Simulation summary

Compound & Symmetry & Case & Theory & Remark & Result \\
\hline
4H-SiC & No. 186 & Au substitutional on Si (Au_{Si}), 4H polytype, charge +1, spin 1, on the hexagonal site of Si, about Cs symmetry, nucleus: Si with 4 C at 1.86 to 1.89 Å, 3.78 Å from the atom with the most spin, mean of 2 alike & DD-PBE0 on HSE06 geometries & the ground state is unsure & net spin on the atom (in its Voronoi cell) 0.012 electrons \\
monoclinic HfO2 & - & F-Lu pair (F_{O}–Lu_{Hf}), charge -1, spin 1/2, on the O site with 3 Hf at a mean 2.08 Å, about C1 symmetry, nucleus: Hf with 7 O at 2.04 to 2.24 Å, 3.53 Å from the atom with the most spin & PBEsol on HSE06 geometries & - & net spin on the atom (in its Voronoi cell) 0.015 electrons \\
diamond cubic Si & - & Sn-Cu pair (Sn_{Si}–Cu_{i}), charge 0, spin 1/2, about C2v symmetry, nucleus: Si with 3 Si at 2.34 to 2.37 Å, 1 Cu at 2.44 Å and 1 Sn at 2.59 Å, 2.44 Å from the atom with the most spin, mean of 2 alike & PBEsol on HSE06 geometries & probably depends on the cell's size & net spin on the atom (in its Voronoi cell) 0.014 electrons \\
wurtzite AlN & P63mc & C on N's site next to C on N's site, charge -1, spin 1/2, about Cs symmetry, nucleus: Al with 3 N at 1.90 to 1.91 Å and 1 C at 1.96 Å, 4.71 Å from the atom with the most spin & PBEsol on HSE06 geometries & - & net spin on the atom (in its Voronoi cell) 0.047 electrons \\
hafnon (HfSiO4) & - & La-Si pair (La_{Hf}–Si_{Hf}), charge -2, spin 1/2, about C1 symmetry, nucleus: Hf with 8 O at 2.00 to 2.36 Å, 3.94 Å from the atom with the most spin & PBEsol on HSE06 geometries & - & net spin on the atom (in its Voronoi cell) 0.003 electrons \\
α-Al2O3 & - & interstitial Rh atom (Rh_{i}), charge +2, spin 1/2, about Ci symmetry, nucleus: Rh with 6 O at 2.01 to 2.16 Å and 2 Al at 2.27 to 2.28 Å, part of the defect and with the most spin & HSE & - & net spin on the atom (in its Voronoi cell) 0.711 electrons; net s spin on the atom (in its PAW sphere) 0.003 electrons; net p spin on the atom (in its PAW sphere) -0.004 electrons; net d spin on the atom (in its PAW sphere) 0.716 electrons \\
ordered Hf0.5Zr0.5O2 & No. 7 & La-Sc pair (La_{Hf}–Sc_{Hf}), polar orthorhombic phase, Hf and Zr in alternate (001) planes, charge -1, spin 1/2, about C1 symmetry, nucleus: Sc with 7 O at 2.06 to 2.31 Å, part of the defect, 2.1 Å from the atom with the most spin & PBEsol on HSE06 geometries & this charge is never the stable one & net spin on the atom (in its Voronoi cell) -0.007 electrons \\
zinc-blende GaP & No. 216 & Cu substitutional on Ga (Cu_{Ga}), charge -1, spin 1/2, about C1 symmetry, nucleus: Ga with 4 P at 2.34 to 2.37 Å, 3.87 Å from the atom with the most spin & PBEsol on HSE06 geometries & - & net spin on the atom (in its Voronoi cell) 0.002 electrons \\
hexagonal La2O3 & No. 164 & Ni substitutional on La (Ni_{La}), charge 0, spin 3/2, about C3v symmetry, nucleus: La with 7 O at 2.34 to 2.74 Å, 3.34 Å from the atom with the most spin, mean of 3 alike & PBEsol on HSE06 geometries & - & net spin on the atom (in its Voronoi cell) 0.000 electrons \\
zinc-blende InP & - & Ga substitutional on P (Ga_{P}), charge -1, spin 1/2, about C1 symmetry, nucleus: P with 4 In at 2.56 to 2.58 Å, 4.21 Å from the atom with the most spin & PBEsol on HSE06 geometries & - & net spin on the atom (in its Voronoi cell) 0.065 electrons \\
sinoite (Si2N2O) & - & Mn substitutional on Si (Mn_{Si}), charge -1, spin 2, about C1 symmetry, nucleus: Mn with 1 O at 1.81 Å and 3 N at 1.87 to 1.96 Å, part of the defect and with the most spin & HSE & - & net spin on the atom (in its Voronoi cell) 3.683 electrons; net s spin on the atom (in its PAW sphere) 0.021 electrons; net p spin on the atom (in its PAW sphere) 0.058 electrons; net d spin on the atom (in its PAW sphere) 3.541 electrons \\
cubic Y2O3 & Ia-3 & Ge on Y's site next to Hf on Y's site, charge -1, spin 1/2, on the Y site with 6 O at a mean 2.28 Å and the Y site with 6 O at a mean 2.28 Å, about C1 symmetry, nucleus: Y with 6 O at 2.20 to 2.35 Å, 3.42 Å from the atom with the most spin & DD-PBE0 on HSE06 geometries & - & net spin on the atom (in its Voronoi cell) 0.055 electrons \\